Computed values

K2Na2PdPtAs4 (C2/m); r2SCAN+rVV10 (remark: doubtful: it includes the strain energy of another functional's geometry); mixing energy relative to KNaPdAs2 and KNaPtAs2 in the Cmcm structure -3.195 meV atom⁻¹